Crystal & Case & Theory & Remark & Result \\
\hline
hydroxylated rutile SnO2(110), with 4.7 terminal OH and 4.7 bridging OH per nm², after replacing 9.3 OH per nm² by Cl & 1.29 nm² cell & RPBE//r2SCAN+rVV10 & sensitive to the slab's thickness & shift of the vacuum level from the unmodified surface (against the potential deep in the slab) 1.14 eV \\
Ir(111)-(2×2)-O (θ = 1/4, fcc sites) & surface Ir atom (bonded to 9 Ir, and to N of the adsorbate; 1.2 Å below the adsorbate-free surface's top heavy atom) beside intact adsorbed NH3, surface coverage 0.98 nm⁻² & PBEsol ΔSCF on r2SCAN+rVV10 geometries & - & core-level Ir 4f7/2 binding energy (from the Fermi level, calibrated to one measured line) 60.57 eV; core-level Ir 4f7/2 binding-energy shift (relative to the substrate's own line) -0.23 eV \\
SiCl$_{4}$/TiSi(210) adsorption system (Si-terminated surface, crystal axes chosen so that b < c < a) & - & r2SCAN+rVV10//rev-vdW-DF2 & the same calculation in rev-vdW-DF2 missed its lab check on binding energies & harmonic free energy of adsorption at 10 Pa (200 °C) 0.60 eV; harmonic free energy of adsorption at 10 Pa (300 °C) 0.84 eV; harmonic free energy of adsorption at 10 Pa (400 °C) 1.07 eV \\
the aqueous cleavage of the Si-N bond of Si(OH)3-N(CH3)2 (a cluster model of SiCN) by HF2⁻ & 3 further explicit waters, etchant at 1 mol/L, associative path & ωB97M-V/SMD//B3LYP-D4 & this method missed its lab check; ωB97M-V's Si-N barriers are far below those from measured etch rates & Gibbs energy barrier at 25 °C (largest rise from the reactants or any minimum reached first) 23.2 kJ/mol; log10 of the Eyring rate per bond in s⁻¹ (25 °C, 1 mol/L of etchant) 8.7 \\
adsorbate-free Ru(0001) & surface Ru atom (bonded to 9 Ru, and to C of the adsorbate; 0.1 Å above the adsorbate-free surface's top heavy atom; one of 2 alike) beside intact adsorbed CF2, surface coverage 0.99 nm⁻² & r2SCAN+rVV10 & - & shortest bond length Ru-Ru 2.63 Å; longest bond length Ru-Ru 2.75 Å; bond length Ru-C (to the adsorbate) 2.06 Å \\
gas-phase reaction SiH3Cl + HF → SiH3F + HCl & - & ωB97M(2)//PBE0-D3(BJ) & not checked against measurements; the barrier from the reactants' complex may be much higher & activation enthalpy at 298 K (one step, from separated reactants) 110.4 kJ/mol \\
Si(001)-2×1 with all other surface sites capped by H & band of the bend of SiH bonded to two Si (mixed with the bend of H bonded to two Si; the lower in wavenumber of 2 such; one mode per cell) at the reacting site after the step Cl* + H* → HCl(g) (with both atoms from the first of two neighbouring top atoms that aren't dimerised (SiH-Cl and SiH-H); each site atom also has an outer H), cell area 2.4 nm² & rev-vdW-DF2 & the product may have lower forms & harmonic wavenumber 450 cm-1 \\
SnO$_{2}$ (P42/mnm) with a substitutional tungsten concentration of 1.1×10²¹ cm⁻³ (4.17% of the tin positions) & periodic dopants in the neutral charge state, lattice vectors of the r2SCAN-relaxed undoped host, spin-orbit effects omitted & TASK on r2SCAN geometries & not checked against measurements; dopant states pin the Fermi level, so the carrier count is an estimate & computed mean energy of the majority-spin impurity band in the gap (above the valence band edge) 2.17 eV; computed bottom of the majority-spin impurity band in the gap (above the valence band edge) 2.16 eV; computed top of the majority-spin impurity band in the gap (above the valence band edge) 2.17 eV; filling of the majority-spin impurity band in the gap 100 %; share on W of the majority-spin impurity band in the gap 72 %; share on W's neighbors of the majority-spin impurity band in the gap 8 % \\